Calculated properties

[r²SCAN+U] SrFe2O4 (P21/m): Sr root mean square displacement (1D RMSD) at 0 K = 0.038 angstrom, Fe root mean square displacement (1D RMSD) at 0 K = 0.039 angstrom, O root mean square displacement (1D RMSD) at 0 K = 0.054 angstrom
[r2SCAN] antiperovskite Sc3InN (Pm-3m): Sc root mean square displacement (1D RMSD) at 0 K = 0.043 angstrom, In root mean square displacement (1D RMSD) at 0 K = 0.036 angstrom, N root mean square displacement (1D RMSD) at 0 K = 0.054 angstrom
[r²SCAN+rVV10] rhombohedral BiSb3Te6 (R3m): Bi root mean square displacement (1D RMSD) at 0 K = 0.038 angstrom, Sb root mean square displacement (1D RMSD) at 0 K = 0.044 angstrom, Te root mean square displacement (1D RMSD) at 0 K = 0.041 angstrom
[r2SCAN] alpha-PrB3O6: Pr root mean square displacement (1D RMSD) at 0 K = 0.031 angstrom, B root mean square displacement (1D RMSD) at 0 K = 0.051 angstrom, O root mean square displacement (1D RMSD) at 0 K = 0.056 angstrom
[r²SCAN+rVV10] trigonal Tl2SnAs2S6 (P-3): Tl root mean square displacement (1D RMSD) at 0 K = 0.051 angstrom, Sn root mean square displacement (1D RMSD) at 0 K = 0.039 angstrom, As root mean square displacement (1D RMSD) at 0 K = 0.046 angstrom, S root mean square displacement (1D RMSD) at 0 K = 0.060 angstrom
[r2SCAN] hexagonal NiTe: Ni root mean square displacement (1D RMSD) at 0 K = 0.049 angstrom, Te root mean square displacement (1D RMSD) at 0 K = 0.036 angstrom
[r2SCAN] BaSr2In6O12 (P-6): Ba root mean square displacement (1D RMSD) at 0 K = 0.040 angstrom, Sr root mean square displacement (1D RMSD) at 0 K = 0.037 angstrom, In root mean square displacement (1D RMSD) at 0 K = 0.033 angstrom, O root mean square displacement (1D RMSD) at 0 K = 0.056 angstrom
[r2SCAN] tetragonal Sc4RuAl3 (P4/mmm): Sc root mean square displacement (1D RMSD) at 0 K = 0.046 angstrom, Ru root mean square displacement (1D RMSD) at 0 K = 0.036 angstrom, Al root mean square displacement (1D RMSD) at 0 K = 0.055 angstrom
[r2SCAN] Nb14S5 (Pnma): Nb root mean square displacement (1D RMSD) at 0 K = 0.034 angstrom, S root mean square displacement (1D RMSD) at 0 K = 0.044 angstrom
[r²SCAN+rVV10] tetragonal Ag4HfTe4 (I-42m): Ag root mean square displacement (1D RMSD) at 0 K = 0.052 angstrom, Hf root mean square displacement (1D RMSD) at 0 K = 0.033 angstrom, Te root mean square displacement (1D RMSD) at 0 K = 0.043 angstrom
[r2SCAN] CuTaO3 (C2/m): Cu root mean square displacement (1D RMSD) at 0 K = 0.049 angstrom, Ta root mean square displacement (1D RMSD) at 0 K = 0.030 angstrom, O root mean square displacement (1D RMSD) at 0 K = 0.059 angstrom
[r²SCAN+rVV10] monoclinic GaAl2Te3 (C2/m): Ga root mean square displacement (1D RMSD) at 0 K = 0.048 angstrom, Al root mean square displacement (1D RMSD) at 0 K = 0.056 angstrom, Te root mean square displacement (1D RMSD) at 0 K = 0.042 angstrom
[r²SCAN+rVV10] monoclinic Ba3Si2As4 (C2/c): Ba root mean square displacement (1D RMSD) at 0 K = 0.042 angstrom, Si root mean square displacement (1D RMSD) at 0 K = 0.050 angstrom, As root mean square displacement (1D RMSD) at 0 K = 0.045 angstrom
[r²SCAN+rVV10] rhombohedral CaMgTe2 (R-3m): Ca root mean square displacement (1D RMSD) at 0 K = 0.055 angstrom, Mg root mean square displacement (1D RMSD) at 0 K = 0.068 angstrom, Te root mean square displacement (1D RMSD) at 0 K = 0.040 angstrom
[r²SCAN+rVV10] rhombohedral SrSn2As2 (R-3m): Sr root mean square displacement (1D RMSD) at 0 K = 0.044 angstrom, Sn root mean square displacement (1D RMSD) at 0 K = 0.041 angstrom, As root mean square displacement (1D RMSD) at 0 K = 0.043 angstrom
[r2SCAN] trigonal Th2PON (P3m1): Th root mean square displacement (1D RMSD) at 0 K = 0.026 angstrom, P root mean square displacement (1D RMSD) at 0 K = 0.048 angstrom, O root mean square displacement (1D RMSD) at 0 K = 0.057 angstrom, N root mean square displacement (1D RMSD) at 0 K = 0.056 angstrom